First-principles data

Compound & Space group & Case & Theory & Remark & Result \\
\hline
AlZn₄Pt₂Si & #187 & - & TASK & - & density of states N(E) averaged over approximately EF ± 0.2 eV 0.127 states/eV per atom \\
InLa₃Ba₃O₉ & #146 & - & DFT-HSE06 & - & calculated band gap Eg 4.18 eV \\
Al₆ZnMgEu₂ & #21 & - & HISS & - & calculated band gap Eg 0.00 eV \\
zinc-blende CdTe & F-43m & +3% shear strain between [001] and [110] & DFT-r2SCAN & - & ΔE vs. the undeformed cell 1.993 meV/atom; shear stress 0.598 GPa \\
Co4Ag3 & I4/mmm & - & DFT-PBEsol & - & density of states N(E) averaged over approximately EF ± 0.2 eV 0.752 states/eV per atom; DOS spin polarization near EF -59.77 %; maximum spin magnetic moment on a single atom 1.649 μB \\
AgPd₄W & #47 & - & EAM (force field) & - & volume 15.8 Å³ per atom \\
ThTlAuSe3 & Cmcm & - & BEEF-vdW & doubtful: it includes the strain energy of another functional's geometry & formation energy per atom -1.04 eV atom⁻¹ \\
NiCe & #63 & +1% uniaxial strain along [010] & DFT-r2SCAN & - & density of states N(E) averaged over approximately EF ± 0.2 eV 2.035 states/eV per atom; Fermi-surface average of vF 1.619 10⁵ m/s \\